Task: estimate the DFT (r2SCAN) result for Cs$_{2}$Cu$_{2}$SSe [Amm2, orthorhombic].
Answer: formation enthalpy -0.9 eV/atom